{"compound": "Co3Ge4Na", "space_group": "#166", "method": "DFT (r2SCAN)", "shear modulus [GPa]": 38, "Young's modulus [GPa]": 97}